First-principles data

| formula | symmetry | system | functional | DOS within ~0.2 eV of EF [states/eV per atom] | mean Fermi velocity ⟨vF⟩ [10⁵ m/s] |
|---|---|---|---|---|---|
| hexagonal GaAs (gallium(III) arsenide) | No. 194 | fixed AlAs cell | BLYP | 0.465 | 7.766 |